Computed values

LiAu3Sn4 (space group No. 186) | r2SCAN, intrinsic part, bands filled at 300 K | spin Hall conductivity in r2SCAN: 381 ħ/e S/cm
PdAu (space group No. 141) | r2SCAN, intrinsic part, bands filled at 300 K | spin Hall conductivity in r2SCAN: 493 ħ/e S/cm | spin Hall conductivity in r2SCAN with the spin along its own flow: 11 ħ/e S/cm